{"compound": "Mn2Ge (10-10)", "space_group": "P63/mmc", "system": "slab thickness = 10.7 Å", "method": "LDA", "DOS near E_F (about ±0.2 eV) [states/eV per atom]": 1.006, "spin polarisation of the electronic states near the Fermi level [%]": -13.55, "largest atomic spin magnetic moment [μB]": 3.874}
{"compound": "LuAu3", "space_group": "Pmmn", "method": "HSE06", "DOS near E_F (about ±0.2 eV) [states/eV per atom]": 0.295}